First-principles data

At the r2SCAN level, a neutral In vacancy in Tm2AgIn [P4/mmm] (In-rich) shows an energy of formation of 2.07 eV.